First-principles data

| crystal | theory | remark | Schottky barrier to the conduction band [eV] | Schottky barrier to the valence band [eV] |
|---|---|---|---|---|
| Be5Au/Si (111) interface | r2SCAN with HSE06 band edges | this method failed its lab check | 0.67 | 0.45 |